{"compound": "monoclinic LiTiF5", "space_group": "No. 15", "system": "vacancy on the F sublattice, 8f site, fractional coordinates 0.03, 0.26, 0.46", "method": "r²SCAN with HSE06 band edges", "remark": "further charges may be stable; Its formation energy is below zero at every Fermi level, so either the crystal takes up this defect in bulk, or a competing phase that would limit it isn't listed", "(1+/0) thermodynamic transition level above the valence band edge [eV]": 3.75, "(1+/0) thermodynamic transition level below the conduction band edge [eV]": 2.62}
{"compound": "tetragonal RuAl2", "space_group": "No. 139", "system": "(110)-oriented surface, terminated by RuAl2 over RuAl2", "method": "r²SCAN", "azimuthally averaged tensile surface stress [N/m]": 2.6}